Calculated properties

[LAK on r²SCAN geometries] hexagonal GaN (P63mc) in which Be substitutes for 2.08% of the Ga (dopant concentration 9.2×10²⁰ cm⁻³), periodic neutral impurities, r2SCAN lattice of the undoped host, spin-orbit coupling neglected (remark: the same calculation in HSE06 missed its lab check): theoretical E_g(doped) − E_g(undoped), taken between host-like band edges = 0.002 eV
[DD-RSH-CAM] ZrHfO₄ (space group P2₁), Ti_Hf, ordered alloy (remark: this method missed its lab check on levels): zero-phonon line for hole capture in charge state -1 = 4.16 eV, E_rel (h⁺ capture at q = -1) = 1.21 eV, mean energy of the phonons coupled to hole capture by a centre of charge -1 = 69 meV, S (Huang–Rhys, lower bound) for h⁺ capture at q = -1 = 17.6, classical barrier for nonradiative hole capture in charge state -1 = 1.79 eV, emission maximum assuming radiative hole capture by a center of charge -1 = 2.95 eV
[r²SCAN + one-dimensional multiphonon theory with HSE06 coupling] Si, Te_Si–Au_Si, net magnetization 2 μB (q = +1), 1 μB (q = 0) (remark: the spin is unsure; the carrier changes its orbital on the way; a real capture probably passes through an excited state; from an extrapolated curve; other routes probably dominate; such values missed their lab check badly, and real capture can be far faster): direct MPE electron capture cross section at room temperature (initial charge +1) = 3.4e-19 cm²
[DFT-HSE06] As vacancy near the interface of Al₂O₃ on cation-terminated In₀.₅Ga₀.₅As(001), cation-terminated In₀.₅Ga₀.₅As(001)/Al₂O₃, lower face, interface 2, 4.8 Å inside the In₀.₅Ga₀.₅As, 2 Ga + 2 In site coordination (remark: one site in one model; this method missed its lab check): U_eff = E(q+1) + E(q−1) − 2E(q) at q = +2 = -0.62 eV, U_eff = E(q+1) + E(q−1) − 2E(q) at q = +1 = 1.23 eV, U_eff = E(q+1) + E(q−1) − 2E(q) at q = 0 = -0.24 eV
[r²SCAN+rVV10 with PBEsol's Born charges and ε∞] Zr-doped rutile TiO₂ (2 Zr replacing Ti in 8 formula units), one quasi-random cell, stress-free, space group P1, the ideal rutile cell's axes a ≤ b, single domain at 0 K and fixed strain (remark: this method missed its lab check; seems to include a switch that may be irreversible; the cell is polar, so this may be a frozen ferroelectric's response; undoped rutile TiO2 comes out much too soft): differential permittivity along b averaged over fields from −1 to +1 MV/cm = 269, electric-field-induced polarisation at 1 MV/cm along the stiffer of +b and −b = 10.15 μC/cm2, stored energy density at 1 MV/cm along the b axis for the stiffer field polarity = 4.72 J/cm³, P_ind along b at 1 MV/cm (softer field polarity) = 37.33 μC/cm2, charged energy density for a b-axis field of 1 MV/cm with the dielectrically softer polarity = 4.86 J/cm³
[HSE06 on r²SCAN+rVV10 geometries] h-BN-like AlN with 16.7% Sc substitution on the cation sublattice, layers constrained to be planar, epitaxially strained to the (0001) plane of the wurtzite phase at +2% biaxial strain, single Al₄₀Sc₈N₄₈ SQS (remark: not checked against measurements): energy of the highest occupied state measured from the wurtzite film's, with the anions as the common reference = 1.20 eV, conduction-band edge referenced to that of the wurtzite film, with anion-site alignment = -0.32 eV
[scalar-relativistic r²SCAN] pair of neutral Cd and La atoms in vacuum, lowest-energy state found, μ > 0 for La(δ+) polarity: net electric dipole at a pair distance of 2.4 Å = 2.36 D, net electric dipole at a pair distance of 2.6 Å = 1.35 D, net electric dipole at a pair distance of 2.8 Å = 1.24 D, net electric dipole at a pair distance of 3 Å = 1.26 D
[ωB97M-V/SMD//B3LYP-D4] aqueous cleavage of the Hf-O bond of Hf(OH)3-OAl(OH)2(H2O) (a cluster model of doped or mixed HfO2) by acid hydrolysis with H3O⁺, 1 M etchant, +3 explicit H2O, hydrolytic cleavage (remark: this method missed its lab check; the metal has fewer neighbors than in many solids, so may react far more easily than its film; the metal may hold too few waters; ωB97M-V's barriers on metals are below measured ones; forms with a further bridge, which can be much lower, were left out): gas-phase electronic contribution to ΔG‡ at 25 °C = 84.0 kJ/mol, continuum solvation contribution to the Gibbs energy of activation at 25 °C = -49.0 kJ/mol, ZPE contribution to ΔG‡ at 25 °C = 3.3 kJ/mol, thermal enthalpy contribution to ΔG‡ at 25 °C = -3.7 kJ/mol, entropic contribution (−TΔS‡) to the Gibbs free energy of activation at 25 °C = 9.5 kJ/mol
[RPBE//r²SCAN+rVV10] surface obtained by adsorbing 15.1 HCl per nm² on bare a-HfO₂, 1.20 nm² surface cell (remark: a rebuilt layer, which a real surface needn't reach; one patch of a glass that a learned potential made): E_vac(modified) − E_vac(unmodified), each relative to the potential deep in the slab = 1.13 eV
[PBEsol (partly with r²SCAN force constants) + T-matrix and Boltzmann transport] cubic BAs (space group F4̄3m), O_As, charge state -1, 2 unpaired electrons, off-center O, free-carrier scattering neglected, defect concentration 1 × 10²⁰ cm⁻³ (remark: the same calculation in r2SCAN missed its lab check on dopants that give free carriers; leaves out scattering by the defect's spin or reorientation; from a small supercell, whose images affect the defect strongly): κ_L reduction at room temperature = 91 %, additional thermal resistivity at room temperature = 8.1 m K/kW
[DFT-r2SCAN] Li2IrIn (space group F-43m) (remark: not checked against measurements): squared Drude plasma energy = 37.7 eV²
[binary-encounter-Bethe (BEB) theory on Hartree-Fock orbitals with an ωB97M-V threshold] gaseous SnH2(NH2)2, name: diamidodihydridotin (remark: not checked against measurements): total electron impact ionisation cross-section at 70 eV = 9.68 Å², total electron impact ionisation cross-section at 100 eV = 9.31 Å², total electron impact ionisation cross-section at 200 eV = 7.25 Å², total electron impact ionisation cross-section at 500 eV = 4.19 Å², total electron impact ionisation cross-section at 1000 eV = 2.52 Å²
[rev-vdW-DF2] BF* dissociation to B* and F* on the Rh(211) surface: B–F distance in the transition state, breaking bond = 2.36 Å, transition-state imaginary-mode wavenumber with immobile slab atoms, sign dropped = 155 1/cm, net Bader charge of the adsorbate at the transition state = -0.29 e, zero-point energy contribution to the forward activation barrier = -0.03 eV
[r²SCAN on r²SCAN+rVV10 geometries] clean (110) surface of molybdenum, reacted MoOCl4 (split into ClMoO (on Mo) and 3 × Cl (on Mo)), 0.89 nm⁻² coverage (remark: other products may be lower): surface work function in the presence of the adsorbate = 4.31 eV
[r²SCAN+rVV10] Ti on Zr's site in free-standing monolayer 1T-ZrSe2 (remark: a lower bound, as the guest's own compounds aren't counted; not checked against measurements): neutral-state formation energy at Zr-rich chemical potentials, with hexagonal close-packed titanium as the Ti source = 0.99 eV, neutral-state formation energy at Se-rich chemical potentials, with hexagonal close-packed titanium as the Ti source = -3.50 eV
[LDA on r²SCAN+rVV10 geometries] Al dopant on the Zn sublattice at the (101̄0)-plane 180° domain wall in wurtzite ZnO, IDB* boundary (zigzag), defect carrying charge +1, sheet density of one defect per 201 Å², wall translated with a flat profile (remark: not checked against measurements; uncorrected for its images' field, which can attract the wall): barrier to the wall stepping through the defect in the more favourable direction = 2.794 eV, E_a for the wall step through the defect, harder direction = 2.948 eV, largest overall uphill energy for the domain wall to get past the defect, easier of the two directions = 3.218 eV, maximum cumulative energy rise as the domain wall passes the defect, harder direction = 3.221 eV
[ωB97M-V/SMD//B3LYP-D4] aqueous-phase scission of the silicon–oxygen bond in Si(OSiH₃)₂(OH)-OH (a molecular model for SiO₂) by H₃PO₄, 3 extra explicit H2O, [etchant] = 1 M, associative pathway (remark: this method missed its lab check): effective activation Gibbs energy at 25 °C (maximum rise above the lowest preceding minimum, reactants included) = 61.2 kJ/mol, log₁₀(k_TST/s⁻¹) per bond (25 °C, [etchant] = 1 M) = 2.1, log k_2 (Eyring, per bond, k_2 in M⁻¹ s⁻¹, 25 °C, infinite dilution) = 2.1
[detailed balance with unit sticking on rev-vdW-DF2] Mo(C₆H₆)₂ on Si-terminated hexagonal MoSi₂(101̄1) (remark: this method missed its lab check on binding energies): base-10 logarithm of the desorption rate constant in s⁻¹ at 200 °C = 4.3, base-10 logarithm of the desorption rate constant in s⁻¹ at 300 °C = 6.3, base-10 logarithm of the desorption rate constant in s⁻¹ at 400 °C = 7.7
[ωB97M-V//ωB97X-D3(BJ)] gas-phase NH₃ activation by CuCl through oxidative addition to yield CuH(NH₂)Cl (remark: this method missed its lab check on transition metals' reaction enthalpies; a species has a lower, rearranged form; a species is a high-lying triplet, not what would really form): 298 K reaction enthalpy = 211.4 kJ/mol, molar Gibbs energy change on reaction at 100 °C and a pressure of 1 bar = 249.3 kJ/mol, molar Gibbs energy change on reaction at 200 °C and a pressure of 1 bar = 259.4 kJ/mol, molar Gibbs energy change on reaction at 300 °C and a pressure of 1 bar = 269.3 kJ/mol, molar Gibbs energy change on reaction at 400 °C and a pressure of 1 bar = 278.9 kJ/mol
[rev-vdW-DF2 with HSE06 band edges] α-AlF₃, Si_F, Δμ_i = 0 for all elements, relative to the elemental phases (remark: not checked against measurements): ΔH_f (E_F = E_VBM + E_g/2) = 8.79 eV, preferred defect charge q with the electron chemical potential at mid-gap = 1 e
[DFT-r2SCAN] InGaZnO₄ (amorphous), O atom (neighbours Ga at 1.85 Å (which has 4 O), In at 2.08 Å (3 O), In at 2.26 Å (6 O); 3.91 Å from the defect) at an O vacancy holding one H (charge -1; as H on metal; the missing O was bonded to 1 In and 3 Zn; nearest metals Zn at 1.7 Å, Zn at 1.9 Å, Zn at 2.6 Å, In at 3.1 Å and Ga at 3.3 Å) (remark: such values missed their lab check; a learned potential made the glass; metals trap two of the electrons, and in HSE06 such forms are almost never as stable as charge +1): C_Q(¹⁷O) = -3.12 MHz, EFG asymmetry parameter η = 0.70
[CCSD(T)//ωB97X-D3(BJ)] the gas-phase dissociation SiF2(OSiH3) → SiF(OSiH3) + F (remark: not checked against measurements): bond dissociation energy at 0 K = 4.56 eV
[transition-state theory on r²SCAN+rVV10] methylated amorphous SiO2 (a model of SiOCH), with 2.8 Si-CH3 and 1.4 OH per nm², carrying the product of O-H* + RuCp2 → O-Ru(C5H5)* + CpH, H2 adsorbed, lateral cell area 1.45 nm², under 10 Pa of gas (remark: not checked against measurements; one patch of a glass that a learned potential made; the slab may have a lower form): lg θ_eq for molecular adsorption at 250 °C, with no reactions considered = -6.2
[DFT-r2SCAN] non-crystalline In–Ga–Zn oxide with [In]:[Ga]:[Zn] = 3:1:2, O atom (bonded to 1 In, 1 Ga and 2 Zn; 2.41 Å from the defect) at interstitial H (charge -1; as H on metal; nearest metals Ga at 1.7 Å, In at 1.9 Å, Zn at 2.2 Å, Ga at 3.0 Å and In at 3.4 Å) (remark: such values missed their lab check; a learned potential made the glass; the structure isn't a minimum in HSE06; usually not the lowest form at this charge; the sign means little, as η is near 1): C_Q(¹⁷O) = -2.29 MHz, EFG asymmetry parameter η = 0.97
[PBEsol ΔSCF on r²SCAN+rVV10 geometries] bare (100) face of TiN, C atom (bonded to 3 H and C) of intact adsorbed EtSH, 0.86 nm⁻² coverage (remark: not checked against measurements; the hole is probably overscreened in this small cell): core-level C 1s binding-energy shift (relative to C bonded to 3 H and C in gaseous EtSH, after adding the adsorbate-free surface's work function) = -1.69 eV
[r²SCAN+rVV10] coherent epitaxial V film on Ni(100), 1 ML thick: workfunction = 5.24 eV, shortest interfacial bond length to substrate Ni = 2.53 Å, QTAIM (Bader) charge per atom of the first layer = 0.38 e, unsigned Hirshfeld spin moment per atom in the outermost layer = 0.02 μ_B, d-band center (ε_d) of the topmost layer relative to E_F = 0.52 eV
[DFT-PBEsol] half-Heusler NiMgSb (remark: not checked against measurements): A_FS (sum of spin-up and spin-down) = 29.7 Å⁻², ⟨v_F⟩ = 7.37 ×10⁵ m/s, g(E_F), electronic density of states per atom at the Fermi level = 0.475 states/(eV atom)
[DFT-HSE06] 4H-SiC, Niᵢ, 4H polytype, charge +1, spin 1/2, about Cs symmetry, nucleus: C with 4 Si at 1.88 to 1.89 Å, 4.74 Å from the atom with the most spin, mean of 2 alike: smallest-magnitude principal component of the carbon-13 HFC tensor = 0.98 MHz, ¹³C hyperfine principal value A_2 (intermediate in magnitude) = 1.02 MHz, principal ¹³C hyperfine coupling constant of largest magnitude = 6.63 MHz, core polarisation term of the ¹³C isotropic HFCC = -1.99 MHz
[ωB97M-V//ωB97X-D3(BJ)] the gas-phase dissociative electron attachment e⁻ + C4H2 → CHCCC + H⁻, parent molecule: butadiyne (remark: not checked against measurements): thermodynamic threshold (T = 0 K) = 4.76 eV
[DFT-PBEsol] a (001) superlattice of rutile TiO2 and GeO2, 7 and 1 cation planes in turn, stress-free, space group C2/m, the ideal rutile cell's axes a ≤ b, single domain at 0 K and fixed strain (remark: the same calculation in r2SCAN+rVV10 missed its lab check; undoped rutile TiO2 comes out much too soft): average static permittivity ⟨ε_s⟩ = 191, out-of-plane static dielectric constant = 215, static dielectric constant along a = 179, ε_b(0) = 179, static dielectric constant along c = 215
[PBE0-D3(BJ)//ωB97X-D3(BJ)] La(SiH₃)Cl₂(g) dissociating to LaCl₂(g) and SiH₃(g) (remark: not checked against measurements): bond dissociation energy at 0 K = 2.32 eV
[r²SCAN+rVV10] pristine MgO(100) after adsorption of 8.5 HBr/nm², 1.41 nm² surface cell (remark: a rebuilt layer, which a real surface needn't reach): Bader charge state (average net charge) of newly added H attached to 1 O = 0.58 e, mean bonded H-O interatomic distance, added H attached to 1 O = 0.972 Å